Calculated properties

Crystal, Space group, Case, Functional, Result
LiAsF6 (lithium hexafluoroarsenate(V)), R-3, at the lattice parameters of LiPF6, GGA-PBEsol, computed direct band gap 5.473 eV
ordered CdS0.5Se0.5, P3m1, -, PET-OMat-S (machine-learned potential), enthalpy of formation -0.6 eV atom⁻¹